Computed values

PW91 run on YNi2Si2 (I4/mmm) finished: DOS within ~0.2 eV of EF = 0.623 states/eV per atom
GGA-PBEsol run on gallium aluminum phosphide GaAlP2 (R3m, rhombohedral), Sn(P) (next to 3 Al and 1 Ga), biaxially strained by +4.5% in the (0001) plane ({111} in cubic notation), substituted fraction 1/14 finished: net magnetic moment of the simulation cell (spin only) = 0.924 μ_B, maximum local spin moment = 0.167 μ_B
HSE06@PBE run on MgCdCl4 (C2/m), Sb substituting for Cd, 1 in 6 finished: calculated maximum bandgap in the neighbourhood of the Fermi energy = 2.536 eV, calculated energy of the lowest unoccupied state relative to the highest occupied state = 1.741 eV, net magnetic moment of the simulation cell (spin only) = 1 μ_B, maximum local spin moment = 0.338 μ_B
SevenNet-l3i5 (machine-learned potential) run on cesium lead tin bromide Cs2PbSnBr6 (P4/mmm, tetragonal) finished: E_form = -1.36 eV/atom
CHGNet 0.3.0 (machine-learned potential) run on Zn3NiTiSiO8 (R3m, rhombohedral) finished: Hill-averaged shear modulus GH = 48.73 GPa, E_Hill = 132.9 GPa, Γ-point frequency of the computational cell's topmost phonon branch = 728.3 cm-1, mixing energy relative to Ni4TiSiO8 and Zn4TiSiO8 in the F-43m structure = -9.848 meV atom⁻¹, Poisson's ratio (Voigt–Reuss–Hill average) = 0.364, longitudinal sound velocity vl (polycrystalline) = 6.635 km/s
GGA-PBE run on tungsten molybdenum silicide W2MoSi6 (C222, orthorhombic) finished: cell length a = 4.613 Å, b-axis lattice constant = 7.998 Å, unit cell dimension c = 6.632 Å
r²SCAN run on Ge3C (P3m1, trigonal), Si(Ge) (site 6 of 6), site fraction 1/24 (remark: doubtful) finished: DOS within ~0.4 eV of EF = 0.141 states/eV per atom
GGA-PBEsol run on Zn2SnSiN4 (Pc, monoclinic) finished: average volume per atom = 11.8 Å³ per atom
PBE0 run on GeSi2O6 (C2, monoclinic), Al(Si), with 25% aluminum finished: calculated maximum bandgap in the neighbourhood of the Fermi energy = 4.958 eV, calculated energy of the lowest unoccupied state relative to the highest occupied state = 0.000 eV, net magnetic moment of the simulation cell (spin only) = 1 μ_B, maximum local spin moment = 0.249 μ_B
SevenNet-0 (machine-learned potential) run on hafnium oxide Hf3O8 (Cmmm, orthorhombic), (010)-oriented surface, t_film = 5.6 Å finished: γ_surf = 0.88 J/m2
MACE-MPA-0 (machine-learned potential) run on MgGe2ZnO4 (Cmmm) finished: Γ-point frequency of the computational cell's topmost phonon branch = 423.7 cm-1
GGA-PBEsol run on PbGeCSi (11-20) (R3m, rhombohedral), t_film = 7.7 Å (remark: doubtful) finished: DOS within ~0.2 eV of EF = 0.166 states/eV per atom